Simulation summary

Ti<sub>2</sub>HfCN<sub>2</sub> (space group Immm) (biaxially strained by -0.8% in the (100) plane) was studied in PBEsol, where its average DOS within approximately ±0.2 eV of the Fermi level equals 0.319 states/eV per atom, its E<sub>strained</sub> − E<sub>unstrained</sub> equals 2.521 meV/atom and its average in-plane stress (tensile positive) equals -4.855 GPa.
BaPd<sub>2</sub>P<sub>2</sub> (space group P4/mmm) was studied in PBEsol (remark: doubtful), where its average DOS within approximately ±0.2 eV of the Fermi level equals 0.342 states/eV per atom.
Within PBE, LiAlPb<sub>2</sub>O<sub>6</sub> (space group Pmm2) (remark: doubtful) is found to have an average DOS within approximately ±0.2 eV of the Fermi level of 0.167 states/eV per atom.
TaMoC<sub>2</sub> (space group P4/mmm) (lattice parameters set to ZrTaC<sub>2</sub> values) was studied in WC+SOC, where its average DOS within approximately ±0.2 eV of the Fermi level equals 0.525 states/eV per atom and its mean Fermi speed equals 6.162 10⁵ m/s.
Within PBE+SOC, Ag3Ga3Sn2 (space group Pmm2) (remark: doubtful) is found to have an average DOS within approximately ±0.2 eV of the Fermi level of 0.389 states/eV per atom.
dhcp Ag was studied in PBE, where its average DOS within approximately ±0.2 eV of the Fermi level equals 0.272 states/eV per atom and its mean Fermi speed equals 13.57 10⁵ m/s.
PdNi (space group P-6m2) was studied in AM05, where its average DOS within approximately ±0.2 eV of the Fermi level equals 1.923 states/eV per atom, its mean Fermi speed equals 2.199 10⁵ m/s, its spin polarisation in the vicinity of the Fermi level equals -82.29 % and its largest atomic spin magnetic moment equals 0.869 μ_B.
Ba4TlCdSn2 (space group R-3m) (on the lattice of Ba4HgCdSn2) was studied in LDA, where its average DOS within approximately ±0.2 eV of the Fermi level equals 0.729 states/eV per atom.
Within RPBE, V4CN3 (space group Pm-3m) (at 7.5 GPa) is found to have an average DOS within approximately ±0.2 eV of the Fermi level of 0.764 states/eV per atom, a G<sub>Hill</sub> of 185.4 GPa, a Hill Young's modulus E<sub>H</sub> of 468.6 GPa, an elastic stiffness c11 of 667.1 GPa, an elastic stiffness c12 of 162.6 GPa and an elastic stiffness c44 of 150.6 GPa.
Within PBEsol, Li<sub>2</sub>NiAlO<sub>4</sub> (space group C2/m) (biaxially strained by -3% in the (001) plane) is found to have an average DOS within approximately ±0.2 eV of the Fermi level of 0.298 states/eV per atom, a spin polarisation in the vicinity of the Fermi level of 99.92 %, a largest atomic spin magnetic moment of 0.729 μ_B, an E<sub>strained</sub> − E<sub>unstrained</sub> of 13.36 meV/atom and an average in-plane stress (tensile positive) of -7.937 GPa.
Within optB88-vdW, BiTaTe4 (space group P-6m2) is found to have an average DOS within approximately ±0.2 eV of the Fermi level of 0.888 states/eV per atom.
Within PBEsol, FeB-type YNi (space group Pnma) is found to have an average DOS within approximately ±0.2 eV of the Fermi level of 0.742 states/eV per atom and a temperature of fusion (T<sub>fus</sub>) of 1324 K. Measurements on it find a melting point of 1343 K (FeB type).